First-principles data

gas-phase reaction BaCl2 → BaCl + Cl; PBE0-D3(BJ); reactant Ba-Cl distance to the leaving group 2.717 angstrom; total Wiberg-Mayer bond order to the leaving ligand 0.34; relaxed bond force constant k_relaxed for the bond that dissociates 116 N/m; atoms-in-molecules (AIM) charge on the leaving ligand in the reactant -0.80 e; non-ZPE-corrected dissociation energy to fragments in their unrelaxed geometries 482 kJ/mol